When the PbP7 (011) surface in #14 (P-terminated, with Pb beneath) is calculated with r²SCAN, the theoretical E_g(surface) is 1.00 eV. When the AlBiBa2S5 (011) surface in #62 (BaS-terminated, with BiS2 beneath) is calculated with r2SCAN+rVV10, the theoretical E_g(surface) is 2.81 eV. When the (01-12) surface of SrCa2V2O8 in R-3 (ending in O over Ca) is calculated with r²SCAN, the theoretical E_g(surface) is 3.51 eV. We ran r²SCAN on the (100) surface of Bi3In5S12 in C2/m (ending in S over S and In) and found that its theoretical E_g(surface) is 1.65 eV. We ran r²SCAN on the CdLi2SiO4 (110) surface in #31 (Cd-terminated, with O beneath) and found that its theoretical E_g(surface) is 3.08 eV. When the MgCu2GeSe4 (101) surface in #121 (terminated by a half-occupied layer of Mg, with Se beneath) is calculated with r²SCAN, the theoretical E_g(surface) is 0.46 eV. When the Sn6SiO8 (11-20) surface in #186 (terminated by 2 Sn, with O beneath) is calculated with r²SCAN, the theoretical E_g(surface) is 1.80 eV. We ran r²SCAN on the Ta3LaO9 (010) surface in #62 (terminated by a half-occupied layer of LaO3, with 2 O beneath) and found that its theoretical E_g(surface) is 3.30 eV.